Computed values

DFT-HSE06 gives the (10-10) face of MgCuP (magnesium copper phosphide) (space group P-62m, No. 189) (slab thickness = 10.9 Å) (remark: doubtful) a calculated smallest direct gap of 0.325 eV.
PET-MAD-S 1.6 (machine-learned potential) gives the (110) face of Zn2ZrF8 (zinc zirconium fluoride) (space group C2/m, No. 12) (slab thickness = 11.2 Å) an E_surf of 0.86 J/m2.
DFT-PBEsol gives the (010) face of V5Ni intermetallic (space group Cmmm, No. 65) (slab thickness = 12.0 Å) a workfunction of 4.79 eV.
DFT-PBEsol predicts that a zinc-on-magnesium substitution (site 3 of 3) in Ca2Mg9La intermetallic (space group C2/m, No. 12) (substitution level 1/27) has a near-Fermi-level density of states (DOS, window half-width ≈ 0.4 eV) of 0.680 states/eV per atom.
PBEsol+DMFT gives an indium-on-tin substitution in CrRh2Sn intermetallic (space group I4/mmm, No. 139) (substitution level 1/8) a largest screened d-shell local moment in the paramagnetic phase of 3.310 Bohr magnetons and an instantaneous d-shell moment (maximum over sites) of 3.589 Bohr magnetons.
DFT-r2SCAN gives the Gd2O2Te(101) surface (space group I4/mmm, No. 139) (slab thickness = 3.7 Å) a calculated VBM–CBM gap of 2.19 eV.
DFT-r2SCAN predicts that CoCuO3 (cobalt copper oxide) (space group R-3, No. 148) has a calculated VBM–CBM gap of 0.00 eV.
GW (G0W0@r²SCAN) predicts that an antimony-on-bismuth substitution in RhBiS (rhodium bismuth sulfide) (space group P213, No. 198) (substitution level 1/8) has a calculated widest gap in the density of states around E_F of 1.036 eV and a calculated ε(lowest unoccupied) − ε(highest occupied) of 1.036 eV.
MS-PBEl gives a tantalum-on-titanium substitution in Ti2GaC MAX phase (substitution level 1/16) a near-Fermi-level density of states (DOS, window half-width ≈ 0.4 eV) of 0.351 states/eV per atom.
DFT-HSE06 predicts that a germanium-on-gallium substitution (site 1 of 4) in ordered In0.375Ga0.625P (space group Fmm2, No. 42) (substitution level 1/10) (remark: doubtful: it includes the strain energy of another functional's geometry) has a substitution energy of 2.01 eV.
DFT-r2SCAN gives neutral silver on the platinum site in Y2PtAg intermetallic (space group P4/mmm, No. 123) (32-atom supercell, elemental reference states) a formation enthalpy of 1.89 eV.
DFT-PBEsol gives the MgTl2SiTe4(100) surface (space group I-42m, No. 121) (slab thickness = 16.7 Å) an E_surf of 0.19 J/m2.
DFT (LDA) predicts that ScFe4Si2 (space group P42/mnm) has a near-Fermi-level density of states (DOS, window half-width ≈ 0.4 eV) of 0.931 states/eV per atom, a degree of spin polarisation around E_F of -2.18 % and a max. atomic spin moment m_s of 0.822 Bohr magnetons.
DFT-HSE06 predicts that a titanium-on-niobium substitution in Nb2PdSi2 (niobium palladium silicide) (space group P4/mbm, No. 127) (substitution level 1/12) has a near-Fermi-level density of states (DOS, window half-width ≈ 0.4 eV) of 0.417 states/eV per atom.
DFT-PBEsol predicts that V substituting for Ag in AgAlO2 (space group Pna21) (1 in 8) (remark: doubtful: the moment doesn't fit the electron count, so bands are partly filled on this k-mesh) has a net spin magnetic moment per cell of 2.889 Bohr magnetons and a max. atomic spin moment m_s of 2.115 Bohr magnetons.
DFT-HSE06 gives the YFe2BSi(100) surface (space group I4mm, No. 107) (slab thickness = 3.7 Å) a net magnetic moment μ of 0.99 μB/atom.
optB88-vdW predicts that Ca2PtAl3 intermetallic (space group P63/mmc, No. 194) has a near-Fermi-level density of states (DOS, window half-width ≈ 0.4 eV) of 0.360 states/eV per atom.
DFT-HSE06 predicts that the Cd4HgSSe4(100) surface (space group Imm2, No. 44) (slab thickness = 8.6 Å) has an E_vac − E_CBM of 4.23 eV.
HSE06+D3(BJ) predicts that a neutral sulfur monovacancy (site 3 of 4) in TaTi2SnS8 (tantalum titanium tin sulfide) (space group C2/m, No. 12) (24-atom supercell) has a near-Fermi-level density of states (DOS, window half-width ≈ 0.4 eV) of 0.234 states/eV per atom.
DFT-HSE06 predicts that a selenium-on-nitrogen substitution (site 3 of 3) in α-P3N5 (space group C2/c, No. 15) (substitution level 1/30) has a calculated widest gap in the density of states around E_F of 1.873 eV, a calculated ε(lowest unoccupied) − ε(highest occupied) of 1.231 eV, a net spin magnetic moment per cell of 1 Bohr magnetons and a max. atomic spin moment m_s of 0.098 Bohr magnetons. Experiment gives P3N5 (amorphous) an optical gap of 5.1 eV (film, approximate value).
optB88-vdW predicts that a neutral lanthanum monovacancy in MgLaSn intermetallic (space group P31m, No. 157) (27-atom supercell) has a near-Fermi-level density of states (DOS, window half-width ≈ 0.4 eV) of 0.656 states/eV per atom.
MEAM (force field) predicts that CoNi5 intermetallic (space group P2/m, No. 10) has a mean atomic volume of 11.0 Å³/atom.
DFT-HSE06 predicts that the (010) surface of Ta2NbP (space group Cmcm) (4.8 Å film) (remark: doubtful: it includes the strain energy of another functional's geometry) has an E_surf of 2.79 J/m2.
DFT-HSE06 predicts that W5Ir4Ni intermetallic (space group P4/mmm, No. 123) (remark: doubtful: it includes the strain energy of another functional's geometry) has an enthalpy of formation of -0.20 eV per atom.
DFT-HSE06 predicts that RbNaHg2Br6 (rubidium sodium mercury bromide) (space group R-3, No. 148) has a calculated smallest direct gap of 3.244 eV.
DFT-r2SCAN predicts that a neutral platinum monovacancy in LaPt intermetallic (space group Cmcm, No. 63) (24-atom simulation cell, La-rich chemical potentials) has a formation enthalpy of -0.14 eV.
LDA+U predicts that Mn2NiO8 (manganese nickel oxide) (space group P-3, No. 147) has a max. atomic spin moment m_s of 1.658 Bohr magnetons.
PET-OMAD-S (machine-learned potential) gives the (100) face of V2AuS4 (vanadium gold sulfide) (space group Imm2, No. 44) (slab thickness = 6.3 Å) an E_surf of 1.15 J/m2.
DFT-r2SCAN predicts that the (100) face of La3IrAu intermetallic (space group Cmcm, No. 63) (slab thickness = 8.3 Å) has an E_surf of 0.96 J/m2.
DFT-r2SCAN gives the (110) surface of TaMo10 (space group C2/m) (4.1 Å film) a near-Fermi-level density of states (DOS, window half-width ≈ 0.2 eV) of 0.880 states/eV per atom.
r²SCAN+rVV10 gives Ni2HfGe2 (nickel hafnium germanide) (space group P4/nmm, No. 129) an enthalpy of formation of -0.51 eV per atom.
DFT (LDA) gives Ba3In2As3P (space group Cm, No. 8) (remark: doubtful: it includes the strain energy of another functional's geometry) an enthalpy of formation of -0.87 eV per atom.